SG4 run on MgGeAs2 (magnesium germanium diarsenide) (space group Pna2_1, orthorhombic) finished: volume per atom = 24.5 Å3/atom
r²SCAN+rVV10 run on TaCo2Al (space group Fm-3m) finished: net spin moment = 0.50 μ_B/atom [measured: saturation moment per atom 0.375 μB (L2_1)]
r2SCAN meta-GGA run on sodium silver gold fluoride Na3AgAu2F6 (space group C2/m, monoclinic) finished: modulus of rigidity (Hill average) = 11.01 GPa, isotropic Young's modulus in the Voigt–Reuss–Hill (VRH) scheme = 30.57 GPa, highest zone-center phonon frequency of the computed cell = 503.9 cm^-1, Poisson's ratio (Voigt–Reuss–Hill average) = 0.388, vL (polycrystal) = 3.081 km/s, isotropic aggregate VS = 1.317 km/s
rev-vdW-DF2 run on Sn2TiSe6 (space group C2/m) finished: density of states within about 0.2 eV of the Fermi energy = 0.348 states/eV per atom
r2SCAN meta-GGA run on Hf-Pd-Cu compound HfPdCu (space group I4mm, tetragonal) finished: basal-plane ρλ = 13.83 10⁻¹⁶ Ω m², out-of-plane (c-axis) ρλ product = 18.54 10⁻¹⁶ Ω m²
r2SCAN meta-GGA run on titanium vanadium molybdenum nitride Ti2VMoN2 (space group Imm2, orthorhombic) finished: ΔEf = -1.04 eV/atom
PET-MAD-S 1.6+D3(BJ) (machine-learned potential) run on As2 K1 Mg4 P1 (space group P4/mmm, tetragonal) finished: K0 = 31 GPa
PET-MAD-S 1.6+D3(BJ) (machine-learned potential) run on Bi1 Ca3 I2 Mg1 P1 (space group Pm, monoclinic) finished: modulus of rigidity (Hill average) = 18.95 GPa, isotropic Young's modulus in the Voigt–Reuss–Hill (VRH) scheme = 47.13 GPa, Poisson's ratio (Voigt–Reuss–Hill average) = 0.243, vL (polycrystal) = 3.621 km/s, isotropic aggregate VS = 2.109 km/s, Debye temperature derived from elastic moduli = 221.5 K
SevenNet-l3i5 (machine-learned potential) run on Ti-Cr compound Ti2Cr (space group Cmcm, orthorhombic), -0.5% biaxial strain parallel to (001) finished: strain-induced change in total energy = 0.392 meV atom⁻¹, direction-averaged in-plane stress σip (positive for tension) = -0.862 GPa
GGA-PBEsol run on ordered Sc0.5Al0.5N (space group Amm2, orthorhombic) (remark: without LO-TO splitting) finished: top zone-centre optical mode = 729 cm^-1
r²SCAN+D3(BJ)-ATM run on CuInSn (space group P4/nmm) (remark: doubtful) finished: total energy with respect to the F-43m structure = 8.85 meV atom⁻¹
HSE12s run on rutile VO2 (space group P42/mnm), at 2.5 GPa finished: net spin moment = 0.33 μ_B/atom